Simulation summary

r²SCAN+rVV10 predicts that a (101) slab of LiSn2Te3 [Immm] has a work function of 4.8 eV.
r²SCAN, without spin-orbit coupling, over all directions predicts that Mg15ZnS16 [Cmm2] has a mean electron effective mass of 0.28 m_e.
r²SCAN gives BaCaCdGa2GeO8 [Pc] a density of 5.13 g/cm³, an energy above competing phases of 39 meV/atom and a cohesive energy of 4.93 eV/atom.
HSE06 predicts that marcasite-type OsTe2 has a calculated band gap of 1.1 eV.